Calculated properties

C54 TiGe2 [Fddd], (100) surface, 6.2 Å film; r2SCAN (remark: doubtful: it includes the strain energy of another functional's geometry); surface energy: 1.63 J/m2
Mg4ZnO5 [C2/m], (110) surface, 5.6 Å film; rigid-ion Morse (force field); surface energy: 2.27 J/m2
cubic Mo4GaS8, (001)-oriented surface, 14.7 Å thick film; CHGNet 0.3.0 (machine-learned potential); surface energy: 0.25 J/m2
Zn5SSe2Te2 [R3m], (11-20) surface, 8.3 Å film; LDA (remark: doubtful: it includes the strain energy of another functional's geometry); surface energy: 0.39 J/m2